We ran GGA-PBEsol on Ga2PAs in P3m1 and found that its ΔHf is -0.34 eV atom⁻¹.